Simulation summary

second transition state in the aqueous cleavage of the Si-H bond of Si(SiH3)(OH)2-H (a cluster model of silicon) by HF2⁻ with NH4⁺, 3 further explicit waters, etchant at 1 mol/L, its parts already together, associative path; at this point: Si-H breaks and 2 H transfers
functional: B3LYP-D4/C-PCM
Si-H distance (bond to the leaving group): 1.779 Å
magnitude of the imaginary frequency: 979 cm-1

exchange reaction SiBr₄(g) + GeH₄(g) → SiHBr₃(g) + GeH₃Br(g)
functional: ωB97X-D3(BJ)
Si-H distance (new bond in the first product): 1.47 Å
Si-H Mayer bond order (new bond in the first product): 0.94
Hirshfeld charge on the Si in the first product: 0.28 e
Ge-Br distance (new bond in the second product): 2.30 Å
Ge-Br Mayer bond order (new bond in the second product): 1.01
Hirshfeld charge on the Ge in the second product: 0.30 e

first-order saddle point along the gas-phase oxidative-addition pathway from Pt(CH₃)₂ + SiHCl₃ to PtH(SiCl₃)(CH₃)₂, 2-step reaction in the singlet state, step 2
functional: ωB97X-D3(BJ)
Si-H distance (bond that the reaction breaks): 1.75 Å
Si-H Mayer bond order (bond that the reaction breaks): 0.41
Pt-Si distance (bond that the reaction forms): 2.28 Å
Pt-Si Mayer bond order (bond that the reaction forms): 0.86
Pt-H distance (bond that the reaction forms): 1.67 Å
Pt-H Mayer bond order (bond that the reaction forms): 0.50

intermediate in the aqueous cleavage of the Si-H bond of SiH(OH)2-H by HF, 3 further explicit waters, etchant at 1 mol/L, associative path; at this point: adduct
functional: B3LYP-D4/C-PCM
Si-H distance (bond to the leaving group): 1.489 Å
Si-F distance (new bond): 1.769 Å
angle between the new bond and the bond to the leaving group: 89 degrees